Crystal & Space group & System & Method & Result \\
\hline
Zn₂HgAsI₃ & Pm & - & r2SCAN+D3(BJ) & conduction-band effective mass 0.17 m_0 \\
Cd₂Mg₂SeTe₃ & R3m & - & HSE06 hybrid DFT & computed smallest direct gap 1.924 eV \\
Sc₂AlN₃ & Pmmm & - & PET-OMat-S (machine-learned potential) & bulk modulus 208 GPa \\
Fe2PtPd & P4/mmm & +2.4% biaxial strain in the (001) plane & DFT (PBEsol) & lowest q = 0 optical phonon frequency ν_opt (minus sign if imaginary) 111.3 cm-1 \\
VAsO₅ & P4/nmm & on the lattice of VPO5 & r2SCAN meta-GGA & computed smallest direct gap 2.632 eV \\
ZnPt₅P & P4/mmm & - & r2SCAN meta-GGA & DOS near E_F (about ±0.2 eV) 0.396 states/eV per atom \\
RbMg₄Sb₃ & P4/mmm & - & HSE03 & computed band gap 1.2 eV \\
MgHf₂Au₃ & P4/mmm & at 2.5 GPa & DFT (PBEsol) & lowest q = 0 optical phonon frequency ν_opt (minus sign if imaginary) 56.07 cm-1 \\